First-principles data

Formula & Space group & Functional & Result \\
\hline
Cs5KTi2O7 & Pc & DFT-r2SCAN & crystal density 4.33 g/cc; decomposition energy (negative if stable) 6 meV atom⁻¹; cohesive energy 4.63 eV atom⁻¹ \\
tetragonal Ag$_{4}$Au$_{4}$Cd & I4/mmm & DFT-r2SCAN & crystal density 13.93 g/cc; decomposition energy (negative if stable) 8 meV atom⁻¹; cohesive energy 3.02 eV atom⁻¹; density of states at the Fermi level 0.29 per eV per atom \\
tetragonal Be$_{2}$Fe$_{2}$GaNi & P4/mmm & DFT-r2SCAN & crystal density 6.86 g/cc; decomposition energy (negative if stable) 70 meV atom⁻¹; cohesive energy 4.28 eV atom⁻¹; density of states at the Fermi level 0.42 per eV per atom \\
YWB4 & Pbam & DFT-r2SCAN & crystal density 8.25 g/cc; decomposition energy (negative if stable) -40 meV atom⁻¹; cohesive energy 6.77 eV atom⁻¹; density of states at the Fermi level 0.03 per eV per atom \\
orthorhombic AlCsF$_{5}$Li & Imma & r2SCAN+rVV10 & crystal density 3.82 g/cc; decomposition energy (negative if stable) 38 meV atom⁻¹; cohesive energy 4.87 eV atom⁻¹ \\
monoclinic InO$_{8}$SbSn$_{2}$ & C2/m & DFT-r2SCAN & crystal density 6.85 g/cc; decomposition energy (negative if stable) 1 meV atom⁻¹ \\
TlBi2As2 & R-3m & rev-vdW-DF2 & crystal density 9.27 g/cc; density of states at the Fermi level 0.471 per eV per atom \\
triclinic InO$_{8}$TaZr$_{2}$ & P-1 & DFT-r2SCAN & crystal density 7.56 g/cc; cohesive energy 6.84 eV atom⁻¹ \\
tetragonal Ba$_{7}$CsNb$_{4}$O$_{24}$Ta$_{4}$ & P4mm & DFT-r2SCAN & crystal density 7.75 g/cc; decomposition energy (negative if stable) 31 meV atom⁻¹; cohesive energy 6.61 eV atom⁻¹; density of states at the Fermi level 0.26 per eV per atom \\
Ho2Cu2In & P4/mbm & DFT-r2SCAN & crystal density 9.23 g/cc; decomposition energy (negative if stable) -35 meV atom⁻¹; density of states at the Fermi level 0.70 per eV per atom \\
tetragonal Cd$_{2}$IP & I-42d & DFT-r2SCAN & crystal density 4.93 g/cc; decomposition energy (negative if stable) -14 meV atom⁻¹; cohesive energy 2.09 eV atom⁻¹ \\
cubic Ag$_{7}$Mn & Fm-3m & DFT-r2SCAN & crystal density 9.79 g/cc; decomposition energy (negative if stable) 42 meV atom⁻¹; cohesive energy 2.88 eV atom⁻¹; density of states at the Fermi level 0.33 per eV per atom \\
rhombohedral As$_{12}$CoFe$_{3}$Lu & R-3 & DFT-r2SCAN & crystal density 7.70 g/cc; decomposition energy (negative if stable) 43 meV atom⁻¹; cohesive energy 3.68 eV atom⁻¹ \\
trigonal ClCs$_{2}$F$_{2}$O$_{6}$P$_{2}$Sc & P-3m1 & DFT-r2SCAN & crystal density 3.41 g/cc; cohesive energy 5.17 eV atom⁻¹ \\
monoclinic ordered PdSe$_{0.5}$S$_{1.5}$ & P2$_{1}$ & DFT-r2SCAN & crystal density 5.14 g/cc; decomposition energy (negative if stable) 10 meV atom⁻¹; cohesive energy 3.59 eV atom⁻¹ \\
orthorhombic AlIr$_{5}$O$_{24}$V$_{6}$ & Cmm2 & r2SCAN+U & crystal density 7.65 g/cc; decomposition energy (negative if stable) 37 meV atom⁻¹ \\
orthorhombic GeOs$_{2}$Si$_{2}$ & Pbcn & DFT-r2SCAN & crystal density 11.69 g/cc; decomposition energy (negative if stable) -13 meV atom⁻¹; cohesive energy 6.22 eV atom⁻¹ \\
trigonal GeTe$_{3}$ & P3m1 & DFT-r2SCAN & crystal density 6.09 g/cc; decomposition energy (negative if stable) 55 meV atom⁻¹; density of states at the Fermi level 0.08 per eV per atom \\
Cs2Se6O12(SeO4) & P3 & DFT-r2SCAN & crystal density 3.19 g/cc; decomposition energy (negative if stable) 51 meV atom⁻¹; cohesive energy 3.47 eV atom⁻¹ \\
3R-AgO$_{2}$Sc & - & r2SCAN+rVV10 & crystal density 5.63 g/cc; decomposition energy (negative if stable) -24 meV atom⁻¹; cohesive energy 5.80 eV atom⁻¹ \\
tetragonal AlNb & P4/mmm & DFT-r2SCAN & crystal density 5.96 g/cc; decomposition energy (negative if stable) 54 meV atom⁻¹; cohesive energy 5.36 eV atom⁻¹; density of states at the Fermi level 0.51 per eV per atom \\
trigonal In$_{5}$O$_{2}$ & P-3m1 & DFT-r2SCAN & crystal density 7.02 g/cc; cohesive energy 3.37 eV atom⁻¹; density of states at the Fermi level 0.325 per eV per atom \\
trigonal BO$_{4}$V & P3 & r2SCAN+U & crystal density 1.93 g/cc; decomposition energy (negative if stable) 71 meV atom⁻¹ \\
Ga4OSe4 & R-3m & DFT-r2SCAN & crystal density 4.64 g/cc; cohesive energy 3.60 eV atom⁻¹ \\